DFT results

r2SCAN+U predicts that CoRuO3 (C2/m) has a calculated band gap of 0.00 eV.
r2SCAN gives the (11-20) rhombohedral CrMoO3 surface (#161) a surface energy of 1.64 J/m².
r2SCAN+rVV10 gives triclinic HgThMoSe6 (#1) a mass per unit volume of 6.77 g/cm³, a formation energy ΔEcp relative to the most competing phases of 63 meV/atom and an E_coh of 4.20 eV atom⁻¹.
r2SCAN+rVV10 gives monoclinic BiPtAlSe4 (#11) a formation energy per atom of -0.57 eV atom⁻¹.